With PET-OMat-S (machine-learned potential), we obtain for hexagonal ZnCsBr3 (P63/mmc) a compression modulus of 11 GPa.

With r2SCAN, we obtain for LiZnP (F-43m) a compression modulus of 69 GPa.

With PET-OMat-S (machine-learned potential), we obtain for monoclinic AgAuNb2Sc2 (Cm) a compression modulus of 103 GPa.

With SCAN, we obtain for cubic Zn2CuNaH6 (Fm-3m) a compression modulus of 68 GPa.